Computed values

Ru(cyclo[CH2CHCHCHCHCH])/Ru(0001) | rev-vdW-DF2 | minimum Ru(ads)-Ru(surf) bond distance: 2.27 Å | smallest bond length between C of the adsorbate and Ru of the surface: 2.19 Å | maximum C–C bond distance in the adsorbate: 1.53 Å | longest Ru–C bond in the adsorbed species: 2.27 Å